First-principles data

antimony-doped 4H-SiC (P6_3mc) with [Sb_Si] = 7.6×10²⁰ cm⁻³ (1.56% of that sublattice) (periodic neutral impurity centers of 3m symmetry, hexagonal site with a first shell of 4 C, pristine r2SCAN lattice vectors, non-SOC calculation) was studied in TASK on r2SCAN geometries (remark: not checked against measurements; another form is close in energy, and other methods may prefer it), where its Fermi energy E$_F$ above the conduction-band minimum (CBM) equals 0.327 eV.
Within LAK on r2SCAN geometries, heavily doped InGaZnO$_4$ (R3m) in which 1.4×10²¹ germanium atoms per cm³ replace 11.1% of the zinc atoms (Ga/Zn layer-ordered crystal, periodic neutral dopants, pristine r2SCAN cell, no SOC) (remark: not checked against measurements) is found to have a penetration of the Fermi level into the rigid conduction band of the undoped host filled with as many electrons of 1.848 eV and a rigid-band DOS at E$_F$ of the host at the same n-type carrier concentration of 3.1e+21 per eV per cm³.
Within TASK on r2SCAN geometries, indium-doped P6₃mc ZnO with 1.39% substitution on the zinc sublattice (5.9×10²⁰ dopant atoms/cm³) (periodic neutral impurities, r2SCAN lattice of the undoped host, spin-orbit coupling neglected) (remark: not checked against measurements) is found to have a Fermi energy E$_F$ above the conduction-band minimum (CBM) of 0.769 eV.
Within HSE06 on r2SCAN geometries, SnO$_2$ (P42/mnm) heavily doped with F to 1.1×10²¹ cm⁻³ (2.08% substitution of O) (periodic neutral impurities, r2SCAN lattice of the undoped host, spin-orbit coupling neglected) (remark: not checked against measurements) is found to have a Fermi energy E$_F$ above the conduction-band minimum (CBM) of 1.332 eV.
indium-doped P6₃mc ZnO with 2.08% substitution on the zinc sublattice (8.8×10²⁰ dopant atoms/cm³) (periodic neutral impurities, r2SCAN lattice of the undoped host, spin-orbit coupling neglected) was studied in HSE06 on r2SCAN geometries (remark: not checked against measurements), where its penetration of the Fermi level into the conduction band of the impurity-free host with as many electrons in a uniform positive background equals 1.038 eV.
Te-doped GaAs (F-43m, 6.25% of As sites substituted, 1.4×10²¹ cm⁻³) (periodic neutral impurities, r2SCAN lattice of the undoped host, spin-orbit coupling neglected) was studied in HSE06 on r2SCAN geometries (remark: not checked against measurements), where its penetration of the Fermi level into the rigid conduction band of the undoped host filled with as many electrons equals 0.851 eV and its rigid-band DOS at E$_F$ of the host at the same n-type carrier concentration equals 7.5e+21 per eV per cm³.
Within HSE06 on r2SCAN geometries, SiGe (F-43m) with P on 6.25% of the Si sites (1.5×10²¹ cm⁻³) (ordered alloy, periodic array of neutral dopants, at the undoped r2SCAN lattice, no spin-orbit coupling) (remark: not checked against measurements) is found to have a penetration of the Fermi level into the rigid conduction band of the undoped host filled with as many electrons of 0.370 eV and a rigid-band DOS at E$_F$ of the host at the same n-type carrier concentration of 6.8e+21 per eV per cm³.
InGaZnO4 (R3m) with Si on 11.1% of the Ga sites (1.4×10²¹ cm⁻³) (crystal with Ga and Zn in separate layers, periodic array of neutral dopants, at the undoped r2SCAN lattice, no spin-orbit coupling) was studied in TASK on r2SCAN geometries (remark: not checked against measurements), where its penetration of the Fermi level into the conduction band of the impurity-free host with as many electrons in a uniform positive background equals 1.262 eV.